Computed values

r2SCAN+rVV10 gives the band of the bend of OH bonded to Si (mixed with the motion of the slab's own bonds; Si-O stretch of OH bonded to Si; 2 modes per cell) at the reacting site before the step O-HfCl3* + H2O2 → O-HfCl2(OOH)* + HCl (earlier: HfCl4 binds at O-H and loses Cl as HCl) on α-cristobalite SiO2(101) with 4.9 single silanols per nm² (1.6 nm² cell) (remark: such values missed their lab check in r2SCAN+rVV10; less sure, as it couples to atoms that were held) a harmonic vibrational frequency of the band's lowest mode of 858 cm⁻¹, a max. harmonic freq. in the band of 875 cm⁻¹, a band position in the harmonic approximation with the electric vector perpendicular to the surface of 874 cm⁻¹ and a harmonic frequency for in-plane polarization of 861 cm⁻¹. PBEsol on r2SCAN+rVV10 geometries gives (0001)-oriented wurtzite Al0.67Sc0.33N between shorted (111)-oriented platinum electrodes (8 cation planes, zigzag-chain alloy, strained fcc platinum electrodes, atomically sharp interfaces, single domain, Ru interlayer substituting the first metal plane of the top electrode, polarization pointing away from the top electrode) (remark: not checked against measurements; an electrode reconstructed) an internal electric field along the film normal (positive along the polarization) of 3.4 MV/cm. r2SCAN+rVV10 predicts that the reaction In(CH3)2* → InCH3* + CH3* (decomposition of an adsorbed fragment; the group's CH3 moves to a surface Al atom that is three or more bonds from its site, and its In atom bonds to a surface As atom that is two bonds from its site) at two bonded surface atoms (Al-CH3 and As-In(CH3)2) on otherwise bare AlAs(110) (periodic surface cell, 1.36 nm²) (remark: this method missed its lab check on barriers) has an activation energy of 0.19 eV and a reverse reaction barrier of 0.18 eV. r2SCAN with a full core hole predicts that an O atom (neighbours Ga at 1.95 Å (which has 5 O), Zn at 2.09 Å (5 O), In at 2.11 Å (5 O), In at 2.15 Å (6 O)) in amorphous indium gallium zinc oxide with an atomic ratio of In:Ga:Zn = 2:2:1 (pristine, quenched model 6, 1 eV broadening, energies calibrated against the measured ZnO peak) (remark: such values missed their lab check; a learned potential made the glass) has an O K-edge absorption threshold (taken at a cross-section of 0.25 Mb) of 532.26 eV, a centroid energy of the O K-edge absorption spectrum between 528 and 548 eV of 538.62 eV, an O K-edge XAS peak position (1st of 2 peaks) of 535.6 eV and an O K-edge XAS peak position (peak 2 of 2) of 539.7 eV.